crystal	case	method	remark	result
a-InGaZnO (In:Ga:Zn = 3:1:2)	O atom (bonded to 4 In; 3.86 Å from the defect) at an O vacancy holding two H (charge 0; as two H on metals; the missing O was bonded to 1 In and 2 Zn; nearest metals Zn at 2.0 Å, In at 2.0 Å, Zn at 2.3 Å, In at 3.2 Å and Ga at 3.5 Å)	LAK on r²SCAN geometries	such values missed their lab check; a learned potential made the glass	¹⁷O quadrupole coupling constant (C_Q) 2.54 MHz
(101) face of alpha-cristobalite SiO2 carrying 4.9 hydroxyls per square nanometre as single silanols	C atom (in C3H9O2Si; bonded to 3 H and Si) of the adsorbed product of the step O-H* + SiMe(OMe)3 → O-SiMe(OMe)2* + MeOH, at a coverage of 0.61/nm²	r²SCAN+rVV10	the product may have lower forms	C–H bond length 1.09 Å; C–Si bond length 1.84 Å; height along the surface normal, measured from the adsorbate-free slab's topmost heavy atom 2.4 Å
4H-SiC	carbon monovacancy next to a germanium-on-silicon substitution (VC–GeSi), 4H polytype, charge 0, on the C site with 4 Si at 1.89 Å and the Si site with 4 C at 1.89 to 1.90 Å, atom: C with 3 Si at 1.87 to 1.90 Å and 1 Ge at 2.10 Å, 2.1 Å from the defect	r²SCAN ΔSCF	such values missed their lab check	C 1s core-level shift relative to the same site in the perfect crystal 0.14 eV; C 1s core-level binding energy shift relative to the average over C sites in the perfect crystal 0.11 eV; C 1s initial-state CLS vs. the equivalent site in defect-free bulk 0.45 eV; core-hole screening component of the carbon 1s XPS chemical shift vs. the same crystallographic site in the defect-free crystal -0.31 eV
corundum (Al2O3)	silver interstitial (Ag_i), charge 0, spin 1/2, about C3 symmetry, nucleus: Al with 3 O at 1.78 Å and 1 Ag at 2.17 Å, with the most spin	r²SCAN on HSE06 geometries	this charge is never the stable one; the isotropic part lacks core polarization	²⁷Al Fermi contact coupling A_iso 1220 MHz; ²⁷Al anisotropic hyperfine constant b (A∥ = a + 2b) 34.7 MHz
orthorhombic Sb2Se3	tantalum-on-antimony substitution (TaSb), 4c Wyckoff site, 5 Se neighbors, mean distance 2.84 Å	r²SCAN+rVV10 with HSE06 band edges	spin-orbit coupling matters here, and is left out; less sure for a partly filled d or f shell	(+1/+2) defect level above the top of the valence band 1.10 eV; (+1/+2) defect level below the bottom of the conduction band 0.31 eV
LaF3(0001) facet	ligand transfer F* + Zn(acac)2 → acac* + ZnF(acac), which hands acac to a top La atom (originally bonded to 9 F), surface unit cell of 1.33 nm²	RPBE//r²SCAN+rVV10	not checked against measurements	binding energy of the reactant on the surface before reaction (negative if bound) 0.39 eV; ΔE (separated reactants → separated products) 1.56 eV; energy of the adsorbed product state with respect to the separated reactants 1.37 eV; ΔE_des of the gaseous product 0.18 eV; net reaction energy including product desorption, relative to the separated reactants, for the lowest-energy surface form found 0.99 eV
a-HfO2-coated a-Al2O3	O atom (bonded to 4 Hf at 2.05 to 2.37 Å; 2.3 Å from the defect's centre; 2.4 Å into the amorphous HfO2 from the interface) at interstitial H (charge -1; 3.5 Å into the amorphous HfO2 from the interface) in a stack	HSE06 ΔSCF	atoms' shifts narrowly missed their lab check; one small model of the interface; includes a wider rearrangement of the stack	O 1s BE shift (reference: mean peak position inside the amorphous HfO2, defect absent) 0.16 eV
N diffusion along the coincidence interface of Mo(110) with N-terminated TiN(111)	14:13 coincidence cell, rotation angle 0.8°, TiN strained by 0.2% and -2.7%	GGA-PBEsol	the same calculation in r2SCAN missed its lab check; an idealized interface	ΔE_sub of N relative to the most stable N state there 1.28 eV; E(N_i) − E(most stable N state there) 0.00 eV
zinc-blende AlAs	sulfur-on-arsenic substitution (SAs), charge +1, atom: As with 4 Al at 2.44 to 2.48 Å, 4.0 Å from the defect	r²SCAN ΔSCF	such values missed their lab check; one k-point can split like atoms by about 0.3 eV	E_B(As 3d) − E_B(As 3d, perfect crystal) 0.37 eV; initial-state contribution to the As 3d core-level shift relative to the perfect crystal 0.36 eV; final-state relaxation contribution to the As 3d BE shift from the perfect-lattice value 0.01 eV
substitutional C on an O site with added H near the amorphous HfO2/amorphous InGaZnO4 interface	at a depth of 0.9 Å in amorphous InGaZnO4 from interface 1	HSE	one site in one model; the glass itself may hold the carrier; the passivant doesn't stay bonded at the defect; includes a wider rearrangement of the stack; an unsure charge correction; its depth differs with its charge; this method missed its lab check	thermodynamic charge-state transition energy (+7/+5) measured from the valence band top of amorphous InGaZnO4 1.86 eV
w-AlN	zirconium-on-aluminum substitution next to an yttrium-on-aluminum substitution (ZrAl–YAl), charge -1, spin 1, about Cs symmetry, nucleus: Zr with 5 N at 2.10 to 2.79 Å, part of the defect and with the most spin	HSE	hardly checked against measurements for such a metal; sensitive to the k-mesh; the orbital term is left out, and may be large; the isotropic part lacks core polarization	⁹¹Zr dipolar hyperfine term T (A∥ = a_iso + 2T) -7.13 MHz
amorphous gallium zinc oxide with an atomic Ga:Zn ratio of 1:5	O atom (bonded to 4 Zn; 3.67 Å from the defect) at an O vacancy (charge +2; the missing O was bonded to 1 Ga and 2 Zn; nearest metals Ga at 1.8 Å, Zn at 2.1 Å, Zn at 2.5 Å, Zn at 3.2 Å and Zn at 3.6 Å)	r²SCAN	not checked against measurements; a learned potential made the glass; without the cell's charged background, about 0.2 eV higher per unit of positive charge; with the core hole its sign may differ	initial-state oxygen 1s core-electron binding energy minus its mean value in the film without defects -0.01 eV; defect-induced initial-state shift in the O 1s binding energy of the same atom 0.05 eV
hydroxylated monoclinic HfO2(-111) with terminal and bridging OH densities of 2.3 and 2.3 nm⁻² respectively	band of the antisymmetric Hf-O stretch of O bonded to four Hf (mixed with the symmetric Hf-O stretch of OH bonded to two Hf; Hf-O stretch of O bonded to C and Hf; one mode per cell) at the reacting site after the step O-H* + Hf(OMe)4 → O-Hf(OMe)3* + MeOH, 1.3 nm² supercell	GGA-PBEsol	such values missed their lab check in r2SCAN+rVV10; the product may have lower forms; less sure, as it couples to atoms that were held	ν̃_harm 457 cm-1
monoclinic ZrO2	tantalum-on-zirconium substitution next to a strontium-on-zirconium substitution (TaZr–SrZr), charge -2, spin 1/2, about C1 symmetry, nucleus: Zr with 7 O at 1.99 to 2.32 Å, 3.92 Å from the atom with the most spin	PBEsol on HSE06 geometries	not checked against measurements	quadrupole interaction constant eQV_zz/h for zirconium-91 -35.6 MHz
the reaction SiH3CH3* → CH3* + SiH3* on Si-terminated Mo3Si(110) precovered with 7.4 CH3 per nm²	1.35 nm² cell	harmonic transition-state theory on optB88-vdW//rev-vdW-DF2	the same calculation in rev-vdW-DF2 missed its lab check on clean surfaces' barriers; the layer has a lower arrangement that the search missed; the layer rearranges into a higher form than its reference, and a lower one may exist	log10 of the reactive sticking probability at 300 °C, assuming no blocking by the layer -11.7
reaction (CH3)2NNH2* → N(CH3)2* + NH2* on Ir(111) precovered with 1.9 (MeCp) per nm²	1.61 nm² surface supercell	harmonic transition-state theory on rev-vdW-DF2	this method missed its lab check on clean surfaces' barriers; may be too fast, as any rise to the separated fragments isn't counted	lg(k_fwd/s⁻¹) at 200 °C 9.8; lg(k_fwd/s⁻¹) at 300 °C 10.2; lg(k_fwd/s⁻¹) at 400 °C 10.5
gas-phase dissociative ionization e⁻ + S(OiPr)2 → S(OiPr)⁺ + OiPr + 2 e⁻	-	r²SCAN-D4//ωB97X-D3(BJ)	not checked against measurements	thermochemical threshold at 0 K 10.81 eV
Si-I	substitutional chlorine atom (ClSi), charge 0, spin 1/2, about C1 symmetry, nucleus: Si with 3 Si at 2.30 to 2.31 Å, 4.35 Å from the atom with the most spin	HSE	may be spin-contaminated	Voronoi spin population of the atom 0.461 electrons; N_s↑ − N_s↓ in the atom's PAW sphere 0.023 electrons; atomic p spin population ρ_p (PAW sphere) 0.167 electrons; d-orbital spin population in the atom's PAW sphere -0.001 electrons
GaAs (110) surface, otherwise clean	reaction CH3* + H* → CH4(g) (recombinative desorption) at two bonded surface atoms (Ga-CH3 and N-H), surface cell area 1.35 nm²	rev-vdW-DF2//r²SCAN+rVV10	not checked against measurements	E_rxn to fully separated products 0.75 eV; surface reaction energy excluding product desorption 0.61 eV; energy of desorption of the gaseous product 0.15 eV
H out-diffusion at the Mo(111) surface	H at 1.9 at./nm², from its strongest binding site 2.15 to 4.3 Å under the surface to its strongest up to 2.15 Å under it, uncorrected for tunneling	r²SCAN+rVV10 + harmonic transition-state theory on rescaled rev-vdW-DF2 geometries and vibrations	the same calculation in rev-vdW-DF2 missed its lab check	log₁₀[k(200 °C)/s⁻¹] 10.5; log₁₀[k(300 °C)/s⁻¹] 11.0; log₁₀[k(400 °C)/s⁻¹] 11.4
Ge(110)-H surface with 8.8 nm⁻² of additional adsorbed H on top of one H per top Ge atom	removal of one surface atom as GeH2(g), surface unit cell of 1.36 nm²	RPBE//r²SCAN+rVV10	not checked against measurements; a rebuilt layer, which a real surface needn't reach; an upper bound	minimum removal energy over the sites sampled, any ligands coming from the surface 1.60 eV
the aqueous cleavage of the Si-N bond of SiF3-NHSiH3 (a cluster model of silicon nitride) by H3PO4	no further explicit waters, etchant at 1 mol/L, associative path	ωB97M-V/C-PCM//B3LYP-D4	this method missed its lab check; no saddle was found, so a constrained structure stands in for it	Gibbs free energy of the first transition state (Si-O bond formation) relative to the separated reactants at 25 °C 32.1 kJ/mol
GaF3 (01-12) with one GaF3 unit added	reaction Ga* + 3 F* + 2 HI(g) → GaFI2(g) + 2 HF(g) at the added Ga atom (originally bonded to 6 F), surface unit cell of 2.01 nm²	RPBE//r²SCAN+rVV10	r2SCAN+rVV10 missed its lab check on which materials etch	overall reaction energy per atom removed -0.24 eV
OH-terminated amorphous InGaZnO4 (6.9 OH nm⁻²)	band of the bend of OH bonded to Ga and In (the lower in wavenumber of 2 such; one mode per cell) at the reacting site after the step O-H* + O-MoO2Cl* → (O)2MoO2* + HCl (earlier: MoO2Cl2 binds at O-H and loses Cl as HCl), 1.2 nm² supercell	GGA-PBEsol	not checked against measurements; one small patch, and a learned potential made the glass; the product may have lower forms; rough, from few k-points	per-cell infrared absorption intensity summed over x and y in the surface plane 180 km/mol